Formula  Space group  Case  Method  Remark  Top optical phonon [cm-1]
TiSi3C4  P-4m2  external pressure of 4 GPa  GGA-PBEsol  without LO-TO splitting  870
TaW5  Cmmm  at 3 GPa  GGA-PBEsol  without LO-TO splitting  223